Within r2SCAN, AlInSr in Pnma is found to have a formation energy from the elements of -0.44 eV/atom.
Within r2SCAN, a (102) slab of CaGa2GeN4 in I-42m is found to have an IP of 4.62 eV.